compound & symmetry & system & functional & calculated smallest direct gap [eV] \\
\hline
(11$\bar{2}$0) Al$_2$InSb$_3$ surface & P3m1 & 6.7 Å thick & DFT-PBE & 0.421 \\
HfSSe & Cm & isolated sheet, 2L & GLLB-SC & 1.585 \\
MoSeTe & P6$_3$mc & isolated sheet, 3L & DFT (LDA) & 0.350 \\
(010) ordered Cd$_{0.25}$Hg$_{0.5}$Zn$_{0.25}$S surface & Cm & 8.2 Å thick & HSE06@PBE & 2.072 \\